Calculated properties

* gas-phase reaction e + GeH(SiH3) → SiH3⁺ + GeH + 2e: ωB97M-V//ωB97X-D3(BJ) (remark: not checked against measurements) thermodynamic threshold energy at 0 K 10.40 eV
* reaction Mo(NH2)2(g) + e⁻ → Mo(NH2)⁺(g) + NH2⁻(g) + e⁻: PBE0-D3(BJ)//ωB97X-D3(BJ) (remark: not checked against measurements) thermodynamic threshold energy at 0 K 9.76 eV
* isolated neutral Ar–Ge diatomic system, pair energy minus the sum of the isolated-atom energies, lowest state found: scalar-relativistic MP2 (remark: not checked against measurements) energy relative to the separated atoms at R = 0.9 Å 148.5 eV, energy relative to the separated atoms at R = 1 Å 100.1 eV, energy relative to the separated atoms at R = 1.1 Å 67.53 eV, energy relative to the separated atoms at R = 1.2 Å 45.32 eV, energy relative to the separated atoms at R = 1.3 Å 30.34 eV, energy relative to the separated atoms at R = 1.4 Å 20.35 eV
* gas-phase reaction BH2(NEtMe) → BH(NEtMe) + H: PBE0-D3(BJ) B-L bond length in the reactant (L = leaving ligand, bound through H) 1.197 Å, total Wiberg-Mayer bond index to the leaving ligand 0.98, relaxed force constant of the bond that breaks 368 N/m, q_Bader(LG), reactant (LG = leaving group) -0.64 e, electronic dissociation energy with fragments kept at their geometries in the reactant 451 kJ mol⁻¹
* gas-phase DEA reaction SnO(OH)2 + e⁻ → Sn(OH)2 + O⁻: CCSD(T)//ωB97X-D3(BJ) (remark: not checked against measurements) thermodynamic threshold energy at 0 K 1.10 eV
* β-Ga2O3, Pt replacing Ga, 6-fold O-coordinated Ga site, mean distance 2.00 Å, total magnetic moment 0 μB for q = +1 and 1 μB for q = 0: DFT-r2SCAN (remark: the host also self-traps holes; such barriers missed their lab check, and real ones can be far lower) classical hole trapping barrier from configuration-coordinate potential energy curves, defect charge 0 before capture 0.34 eV
* amorphous mixed oxide of indium, gallium and zinc in the atomic proportions 1:1:4, Zn atom (bonded to 4 O; 2.32 Å from the defect) at interstitial H (charge +1; as a hydroxyl; nearest metals Zn at 2.3 Å, Zn at 2.4 Å, Zn at 2.4 Å, Zn at 2.6 Å and Zn at 2.7 Å): HSE06 on r2SCAN geometries (remark: such values missed their lab check; a learned potential made the glass; includes a lasting rearrangement of the glass) electric quadrupole interaction constant C_Q(⁶⁷Zn) -14.5 MHz
* diamond cubic Si, C–N defect pair (C_Si–N_i), charge 0, spin 1/2, about C1 symmetry, nucleus: Si with 1 N at 1.79 Å and 3 Si at 2.33 to 2.45 Å, 3.05 Å from the atom with the most spin: DFT-HSE06 (remark: the isotropic part lacks core polarization) smallest-magnitude principal value of the ²⁹Si hyperfine tensor -50.5 MHz, intermediate-magnitude principal value of the ²⁹Si hyperfine tensor -51.3 MHz, ²⁹Si A-tensor eigenvalue of greatest magnitude -56.1 MHz
* c-BAs, P replacing B, q = +1, 1 unpaired spin, defect density 1e20 cm⁻³, without phonon-carrier scattering: PBEsol (partly with r2SCAN force constants) + T-matrix and Boltzmann transport (remark: the same calculation in r2SCAN missed its lab check on dopants that give free carriers; leaves out scattering by the defect's spin or reorientation; rough, as its electronic state depends on the k-points) mean defect scattering rate of 1.5 THz phonons 2.1 ns⁻¹, mean defect scattering rate of 2 THz phonons 12 ns⁻¹, mean defect scattering rate of 3 THz phonons 280 ns⁻¹, mean defect scattering rate of 4 THz phonons 72 ns⁻¹, mean defect scattering rate of 6 THz phonons 49 ns⁻¹, mean defect scattering rate of 8 THz phonons 41 ns⁻¹
* dmbd adsorbed on Ru(10-11), dmbd: 2,3-dimethylbutadiene: r2SCAN+rVV10//rev-vdW-DF2 (remark: the same calculation in rev-vdW-DF2 missed its lab check) adsorption energy E_ads (negative = bound) -3.13 eV, formation energy with CH4(g) and H2(g) as reference states 3.38 eV
* BSG (Si30B8O72, B:Si = 4:15), reaction B-O + NH3 → B-NH2 + H-O of one molecule with one B-O bond, for the bond with the lowest-energy transition state found: r2SCAN+rVV10 (remark: barely checked against measurements; the glass is a bond-switching model; probably about 0.2 eV too low, to judge by coupled cluster on molecules) E_act with respect to the molecule's most favorable state next to the bond 1.35 eV
* amorphous ternary oxide containing gallium and zinc in a mole ratio of 1 to 1, Ga atom (with a share of the trapped electrons; neighbours O at 1.86, 1.87 and 2.01 Å; nearest metal Ga at 2.38 Å; 4.33 Å from the defect) at an O vacancy holding one H (charge -1; as H on metal; the missing O was bonded to 3 Ga; nearest metals Ga at 1.8 Å, Ga at 1.9 Å, Ga at 2.3 Å, Zn at 3.1 Å and Zn at 3.2 Å): r2SCAN ΔSCF (remark: not checked against measurements; a learned potential made the glass; metals trap two of the electrons, and in HSE06 such forms are almost never as stable as charge +1; without the cell's charged background, about 0.2 eV higher per unit of positive charge) Ga 2p core-level shift (CLS) from the mean Ga binding energy in the pristine film -0.34 eV
* reaction Ir(acac)(CO)2(g) + 19/2 O3(g) → Ir(s) + 3 CO2(g) + 4 CO(g) + 19/2 O2(g) + 7/2 H2O(g), acac: acetylacetonate: rev-vdW-DF2 (remark: this method missed its lab check, putting depositions too far uphill) E_elec(products) − E_elec(reactants) -28.29 eV, ΔG at 200 °C with each gas at 1 bar -35.09 eV, ΔG at 300 °C with each gas at 1 bar -36.48 eV, ΔG at 400 °C with each gas at 1 bar -37.84 eV
* isolated neutral B–Cd diatomic system, lowest state identified, spin-unrestricted SCF: scalar-relativistic PBE0 (remark: unlike r2SCAN's) Nα − Nβ at R = 0.35 Å 1, Nα − Nβ at R = 0.9 Å 1, Nα − Nβ at R = 1.6 Å 1
* the gas-phase ion-pair formation e⁻ + GaH2(OH2) → GaH2⁻ + H2O⁺ + e⁻: ωB97M-V//ωB97X-D3(BJ) (remark: not checked against measurements) thermodynamic threshold energy at 0 K 11.67 eV
* otherwise clean Ge0.875Sn0.125(001)-(2×1) strained to the Ge lattice constant (−1.9%), reaction H* + H* → H2(g) (recombinative desorption) at the two atoms of one dimer (Ge-H and Ge-H), surface cell area 2.56 nm²: HSE06-D3(BJ)//r2SCAN+rVV10 (remark: r2SCAN+rVV10 missed its lab check on barriers; a higher saddle may lie on the way; one random arrangement of the alloy; other bonds change too; the surface rearranged as it relaxed) ΔE‡ 1.95 eV, reverse barrier from the adsorbed products 0.88 eV
* one Cl atom replacing one O atom in amorphous In-Ga-Zn oxide (In:Ga:Zn atomic ratio 4:2:3), relative to half a molecule each of Cl2 and O2, electron chemical potential at the CBM, O site with original nearest neighbours Ga at 1.89, 1.92 Å and In at 2.29, 2.30 Å: HSE06 (relaxed in HSE06) (remark: a learned potential made the glass; not checked against measurements; one site in one model) energy of formation for charge state +1 2.37 eV
* monoclinic ZrHfO4 (#7), vacancy–H defect pair (V_O–H_i), polar orthorhombic phase, Hf and Zr in alternate (001) planes, charge -3, at a 3-fold site of O, C1 symmetry, local vibrational mode: the highest of 3: PBEsol at r2SCAN's lattice harmonic frequency calculated in the 96-atom host supercell with one k-point 1539 1/cm
* amorphous TiO2 surface with an OH density of 4.1 nm⁻², reaction O-[C4H12NSi]* + TiCl4 → O-TiCl3* + [C4H12NSi]Cl* at a full inhibitor layer of bis(dimethylamino)dimethylsilane (bound by SiMe2(NMe2)2 + H* → SiC4H12N* + C2H7N; 2.0 per nm²), 1.46 nm² surface unit cell: HSE06-D3(BJ)//r2SCAN+rVV10 (remark: not checked against measurements; one patch of a glass that a learned potential made) transition-state energy relative to the separated reactants 0.19 eV, energy barrier with respect to the adsorbed state 0.96 eV, reaction energy before product desorption, relative to the separated reactants -0.64 eV
* amorphous ternary oxide containing indium and zinc in a mole ratio of 1 to 3, In atom (bonded to 6 O at 2.18 to 2.31 Å), pristine, quenched model 1: LAK on r2SCAN geometries (remark: such values missed their lab check, which had only other elements; a learned potential made the glass) indium-115 quadrupolar coupling C_Q 130 MHz
* wurtzite GaN alloyed with Sr and Zr at 4.17% and 4.17% of the cation sites, respectively, fully relaxed, single Ga44Sr2Zr2N48 SQS, single domain: r2SCAN+rVV10 (remark: this method missed its lab check) 33 component of the piezoelectric strain tensor d 4.1 pm/V, 31 component of the piezoelectric strain tensor d -1.9 pm/V, 15 component of the piezoelectric strain tensor d -3.9 pm/V, effective piezoelectric coefficient d33,f of a clamped film along c 2.90 pm/V
* substitutional defect H_Se in an unsupported 1T-HfSe2 sheet one monolayer thick: DFT-HSE06 (remark: depends on the cell's size; not checked against measurements) neutral defect formation energy referenced to H2 gas and solid Se 2.59 eV
* isolated neutral Os–Pb diatomic system, lowest electronic state found, classical scattering, repulsive part of the potential, vs. center-of-mass energy: scalar-relativistic r2SCAN (remark: not checked against measurements) cross section for momentum transfer at an energy of 100 eV 6.00 Å², cross section for momentum transfer at an energy of 300 eV 3.98 Å², cross section for momentum transfer at an energy of 1000 eV 2.34 Å², cross section for momentum transfer at an energy of 3000 eV 1.36 Å²
* CH2CC(ads) on NbSi2(10-12) with Si termination: rev-vdW-DF2 (remark: this method missed its lab check) formation energy with CH4(g) and H2(g) as reference states 3.25 eV